- cubic Ag1 Hf1 Pd1 Zn1 (F-43m, No. 216): rMS-RPBEl atomic volume 16.6 Å³/atom
- tetragonal Ba1 Br4 Cl4 Sr3 (I4mm, No. 107): r²SCAN max. Γ phonon freq. (computed cell) 183.5 cm-1, mixing energy relative to SrClBr and BaClBr in the P4/nmm structure 5.272 meV/atom
- cubic La1 Pd1 Ru1 Y1 (F-43m, No. 216): vdW-DF-C09 (remark: doubtful: it includes the strain energy of another functional's geometry) enthalpy of formation -0.47 eV/atom
- trigonal Al1 As1 Ga2 Sb2 (P3m1, No. 156), +0.75% uniaxial strain along [0001]: HSE06 atomic volume 27.2 Å³/atom